At the DFT (r2SCAN) level, BaSrInNbO6 (F-43m) shows a ΔE(VB1–VB2) of 0.00 eV.
According to DFT (r2SCAN), the scandium aluminum oxide Sc₃AlO₆ (R3̄) has a ΔE(VB1–VB2) of 0.00 eV.
According to r2SCAN+rVV10, the rubidium potassium gold arsenide RbK₂Au₃As₂ (R3̄m) has a ΔE(VB1–VB2) of 0.00 eV.
At the r2SCAN+rVV10 level, Ba₂GeS₄ (Pnma) shows a ΔE(VB1–VB2) of 0.00 eV.
According to DFT (r2SCAN), Fr3NdSb2O6 (P-3m1) has a ΔE(VB1–VB2) of 0.66 eV.
At the r2SCAN+rVV10 level, the gallium tin chloride GaSnCl₃ (R3̄) shows a ΔE(VB1–VB2) of 0.24 eV.
At the r2SCAN+rVV10 level, C₁₆H₁₃N₃ (P1̄) shows a ΔE(VB1–VB2) of 0.00 eV.
According to DFT (r2SCAN), the zinc beryllium oxide ZnBe₃O₄ (I4̄2m) has a ΔE(VB1–VB2) of 0.00 eV.
According to DFT (r2SCAN), BiCa₂SbO₆ (R3̄) has a ΔE(VB1–VB2) of 1.11 eV.
At the r2SCAN+rVV10 level, the zirconium molybdenum oxide ZrMo₂O₈ (P3̄m1) shows a ΔE(VB1–VB2) of 0.00 eV.
At the DFT (r2SCAN) level, the silver copper tantalum sulfide AgCu₂TaS₄ (P4̄2m) shows a ΔE(VB1–VB2) of 0.00 eV.
At the r2SCAN+rVV10 level, PbTl₂GeCl₆ (C2/m) shows a ΔE(VB1–VB2) of 1.75 eV.